Within DFT (r2SCAN), YFe2SiP in I4mm (remark: without LO-TO splitting) is found to have a highest phonon wavenumber at q = 0 (without LO–TO splitting) of 433 cm^-1.